Calculated properties

DFT-r2SCAN run on Rb2CdF2Br2 (I4/mmm), on the lattice of Rb2CdF2Cl2 finished: lowest optical phonon at the zone centre (negative if imaginary) = 49.89 cm⁻¹, mean electronic relative permittivity = 2.842, long-wavelength refractive index (mean over directions) = 1.686, birefringence (extraordinary less ordinary index) = 0.088